First-principles data

DFT-PBEsol predicts that Ir2AlGe2 (P-3m1) has a ρ(300 K) for 8 nm × 8 nm wire of 31.0 μΩ·cm.

DFT-PBEsol predicts that Pt3CdIn2 (P6/mmm) has a ρ(300 K) for 8 nm × 8 nm wire of 10.7 μΩ·cm.

DFT-PBEsol gives Pa2CN (P4/mmm) a ρ(300 K) for 8 nm × 8 nm wire of 19.4 μΩ·cm.

DFT-PBEsol gives Zr6PdSb2 (P-62m) a ρ(300 K) for 8 nm × 8 nm wire of 26.3 μΩ·cm.

DFT-PBEsol gives ScZrB2C (R3m) a ρ(300 K) for 8 nm × 8 nm wire of 29.7 μΩ·cm and an electron–phonon resistivity ρe-ph at room temperature times mass density of 77.4 μΩ cm g/cm³.

DFT-PBEsol gives AcSnGe (Cmcm) a ρ(300 K) for 8 nm × 8 nm wire of 40.0 μΩ·cm.

DFT-PBEsol gives NaCl-type InSe a ρ(300 K) for 8 nm × 8 nm wire of 45.6 μΩ·cm.

DFT-PBEsol predicts that α-Ta2C (P-3m1) has a ρ(300 K) for 8 nm × 8 nm wire of 40.7 μΩ·cm.

DFT-PBEsol predicts that LiTi3P4 (R-3m) has a ρ(300 K) for 8 nm × 8 nm wire of 73.3 μΩ·cm.

DFT-PBEsol predicts that δ-Pd2Al3 has a ρ(300 K) for 8 nm × 8 nm wire of 20.2 μΩ·cm.

DFT-PBEsol predicts that fluorite-type TiH2 has a ρ(300 K) for 8 nm × 8 nm wire of 81.5 μΩ·cm and an electron–phonon resistivity ρe-ph at room temperature times mass density of 268.4 μΩ cm g/cm³.

DFT-PBEsol predicts that Sc2RhIr (Fm-3m) has a ρ(300 K) for 8 nm × 8 nm wire of 24.9 μΩ·cm.

DFT-PBEsol predicts that CeSi2 (P6/mmm) has a ρ(300 K) for 8 nm × 8 nm wire of 21.6 μΩ·cm.

DFT-PBEsol gives ZnAl (P4/nmm) a ρ(300 K) for 8 nm × 8 nm wire of 8.9 μΩ·cm.

DFT-PBEsol predicts that RhZn2 (Cmcm) has a ρ(300 K) for 8 nm × 8 nm wire of 11.8 μΩ·cm.

DFT-PBEsol gives Pt2BeZn (P4/mmm) a ρ(300 K) for 8 nm × 8 nm wire of 12.3 μΩ·cm.